First-principles data

amorphous SiO₂ surface with OH at an areal density of 4.1 nm⁻², Cl atom (in Cl4Si2; bonded to Si; one of 4 alike) of the adsorbed product of the step O-H* + O-Si(SiCl3)Cl2* → (O)2Si(SiCl3)Cl* + HCl (earlier: Si2Cl6 binds at O-H and loses Cl as HCl; SiCl3 = trichlorosilyl), surface concentration Γ = 0.69 nm⁻²
functional: HSE06 ΔSCF on r²SCAN+rVV10 geometries
remark: not checked against measurements; one small patch, and a learned potential made the glass; the surface is metastable, as it has a lower form; the product may have lower forms
Cl 2p3/2 XPS chemical shift referenced to the Cl atom bonded to Si in the free Si₂Cl₆ molecule: -0.71 eV

(1̄11)-oriented monoclinic HfO₂ after surface hydroxylation (2.3 × 10¹⁴ terminal and 2.3 × 10¹⁴ bridging OH groups/cm²), Cl atom (in Cl3Hf; bonded to Hf, and to Hf of the surface; Cl-Hf 2.50 Å, Cl-surface Hf 2.69 Å) of the adsorbed product of the step O-H* + HfCl4 → O-HfCl3* + HCl, surface concentration Γ = 0.76 nm⁻²
functional: PBEsol ΔSCF on r²SCAN+rVV10 geometries
remark: not checked against measurements; the product may have lower forms
Cl 2p3/2 XPS chemical shift referenced to the Cl atom bonded to Hf in the free HfCl₄ molecule: -2.21 eV

AlN(10-10), with one F on each top Al and one H on each top N, Cl atom (bonded to Hf; one of 4 alike) of intact adsorbed HfCl4, surface concentration Γ = 1.08 nm⁻²
functional: HSE06 ΔSCF on r²SCAN+rVV10 geometries
remark: not checked against measurements
Cl 2p3/2 XPS chemical shift referenced to the Cl atom bonded to Hf in the free HfCl₄ molecule: -1.71 eV

bare (111)-oriented iridium surface, Cl atom (bonded to 3 Ir of the surface) of reacted InCl3 (split into Cl2In (on Ir) and Cl (on Ir)), surface concentration Γ = 0.98 nm⁻²
functional: PBEsol ΔSCF on r²SCAN+rVV10 geometries
remark: not checked against measurements; other products may be lower
Cl 2p3/2 binding energy plus the adsorbate-free surface's work function minus the 2p3/2 binding energy of Cl bonded to In in gaseous InCl₃: -1.44 eV

amorphous Al₂O₃ surface with OH at an areal density of 7.2 nm⁻², Cl atom (bonded to Si; Cl-Si 2.06 Å; one of 2 alike) of intact adsorbed SiCl4, surface concentration Γ = 0.90 nm⁻²
functional: r²SCAN ΔSCF on r²SCAN+rVV10 geometries
remark: not checked against measurements; one small patch, and a learned potential made the glass; the surface is metastable, as it has a lower form; a bond of the surface opens
Cl 2p3/2 XPS chemical shift referenced to the Cl atom bonded to Si in the free SiCl₄ molecule: -2.10 eV
Cl 2p3/2 CLS in the initial-state approximation, relative to Cl bonded to Si in isolated SiCl₄ molecules: -1.22 eV
final-state contribution to the Cl 2p3/2 core-level shift relative to Cl bonded to Si in gas-phase SiCl₄: -0.88 eV

bare (110)-oriented tungsten surface, Cl atom (bonded to 3 W of the surface; one of 3 alike) of reacted Si2Cl6 (split into ClSi (on W), Cl2Si (on W) and 3 × Cl (on W)), surface concentration Γ = 0.88 nm⁻²
functional: PBEsol ΔSCF on r²SCAN+rVV10 geometries
remark: not checked against measurements; other products may be lower
Cl 2p3/2 binding energy plus the adsorbate-free surface's work function minus the 2p3/2 binding energy of Cl bonded to Si in gaseous Si₂Cl₆: -1.81 eV

bare (0001)-oriented ruthenium surface, Cl atom (bonded to Hf) of intact adsorbed HfCl4, surface concentration Γ = 0.99 nm⁻²
functional: RPBE ΔSCF on r²SCAN+rVV10 geometries
remark: not checked against measurements
Cl 2p3/2 binding energy plus the adsorbate-free surface's work function minus the 2p3/2 binding energy of Cl bonded to Hf in gaseous HfCl₄: -2.85 eV

amorphous InGaZnO₄ surface with OH at an areal density of 6.9 nm⁻², Cl atom (in Cl3Hf; bonded to Hf, and to Ga of the surface) of the adsorbed product of the step O-H* + HfCl4 → O-HfCl3* + HCl, surface concentration Γ = 0.86 nm⁻²
functional: PBEsol ΔSCF on r²SCAN+rVV10 geometries
remark: not checked against measurements; one small patch, and a learned potential made the glass; the surface is metastable, as it has a lower form; the product may have lower forms
Cl 2p3/2 XPS chemical shift referenced to the Cl atom bonded to Hf in the free HfCl₄ molecule: -2.25 eV

bare β-Si3N4(10-10), Cl atom (bonded to Si of the surface; one of 2 alike) of reacted HfCl4 (split into Cl2Hf (on N and Si) and 2 × Cl (on Si)), coverage 0.76 per nm²
functional: PBEsol ΔSCF on r²SCAN+rVV10 geometries
remark: not checked against measurements; other products may be lower
Cl 2p3/2 XPS chemical shift referenced to the Cl atom bonded to Hf in the free HfCl₄ molecule: -0.76 eV

clean RuAl(110), Cl atom (bonded to Al and 2 Ru of the surface) of reacted AlCl3 (split into AlCl2 (on Ru) and Cl (on Al and Ru)), surface concentration Γ = 1.00 nm⁻²
functional: PBEsol ΔSCF on r²SCAN+rVV10 geometries
remark: not checked against measurements; other products may be lower
Cl 2p3/2 binding energy plus the adsorbate-free surface's work function minus the 2p3/2 binding energy of Cl bonded to Al in gaseous AlCl₃: -2.69 eV

bare Cu(111), Cl atom (in Al2Cl5; bonded to Al, and to Cu of the surface; one of 2 alike) of reacted Al2Cl6 (split into Al2Cl5 (on Cu) and Cl (on Cu)), coverage 1.14 per nm²
functional: PBEsol ΔSCF on r²SCAN+rVV10 geometries
remark: not checked against measurements; other products may be lower
Cl 2p3/2 binding energy plus the adsorbate-free surface's work function minus the 2p3/2 binding energy of Cl bonded to Al in gaseous Al₂Cl₆: -2.71 eV

silicon (100) surface (2×1) whose dimers each carry one hydrogen atom and one OH group, with all the groups on the same side of the row, Cl atom (bonded to Zr; one of 4 alike) of intact adsorbed ZrCl4, surface concentration Γ = 0.85 nm⁻²
functional: PBEsol ΔSCF on r²SCAN+rVV10 geometries
remark: not checked against measurements
Cl 2p3/2 XPS chemical shift referenced to the Cl atom bonded to Zr in the free ZrCl₄ molecule: -3.27 eV

hydroxylated m-ZrO₂(1̄11) slab with 4.5 bridge-bonded OH per nm² of surface, Cl atom (in Cl3Hf; bonded to Hf) of the adsorbed product of the step O-H* + HfCl4 → O-HfCl3* + HCl, surface concentration Γ = 0.75 nm⁻²
functional: HSE06 ΔSCF on r²SCAN+rVV10 geometries
remark: not checked against measurements; the product may have lower forms
Cl 2p3/2 XPS chemical shift referenced to the Cl atom bonded to Hf in the free HfCl₄ molecule: -2.95 eV

pristine (010) facet of Pnma NiSi (smallest lattice constant b), Cl atom (bonded to Si, and to Ni of the surface) of intact adsorbed Si2Cl6, surface concentration Γ = 0.89 nm⁻²
functional: r²SCAN ΔSCF on r²SCAN+rVV10 geometries
remark: not checked against measurements; the thin slab distorts; the surface is metastable, as it has a lower form; at best metastable, as a reacted form is lower
Cl 2p3/2 binding energy plus the adsorbate-free surface's work function minus the 2p3/2 binding energy of Cl bonded to Si in gaseous Si₂Cl₆: -1.26 eV
Cl 2p3/2 XPS shift due to initial-state effects, relative to Si-bound Cl in Si₂Cl₆ vapor, after adding the work function of the surface without adsorbate: 0.92 eV
final-state relaxation contribution to the Cl 2p3/2 chemical shift from chlorine bonded to silicon in the free Si₂Cl₆ molecule, vacuum-referenced by adding the adsorbate-free surface's work function: -2.18 eV

bare rutile TiO2(110), Cl atom (in Cl3Hf; bonded to Hf) of the adsorbed product of the step HfCl4 → HfCl3* + Cl*, coverage 0.87 per nm²
functional: HSE06 ΔSCF on r²SCAN+rVV10 geometries
remark: not checked against measurements; the product may have lower forms
Cl 2p3/2 XPS chemical shift referenced to the Cl atom bonded to Hf in the free HfCl₄ molecule: -1.77 eV

O-covered Mo(110) (0.50 ML, threefold sites, 2×1), Cl atom (bonded to Al) of intact adsorbed AlCl3, surface concentration Γ = 0.89 nm⁻²
functional: RPBE ΔSCF on r²SCAN+rVV10 geometries
remark: not checked against measurements; at best metastable, as a reacted form is lower
Cl 2p3/2 binding energy plus the adsorbate-free surface's work function minus the 2p3/2 binding energy of Cl bonded to Al in gaseous AlCl₃: -1.94 eV